Simulation summary

Task: estimate the r2SCAN+rVV10 result for the reaction Si-CH3 + CH3OH → Si-OCH3 + CH4 of one molecule with one Si-CH3 bond in porous organosilica glass (SiCOH) with Me/Si = 2/3 (simulation cell: Si27C18O45H54) (at one 1.85 Å bond picked for a low product, with the attacked Si bonded to 3 O and 1 C, and the leaving C to 3 H and 1 Si at angles of 111°, 111° and 112° to the bond, in the product) (remark: the glass is a bond-switching model).
Answer: distance from the attacked Si to the molecule's O 1.62 Å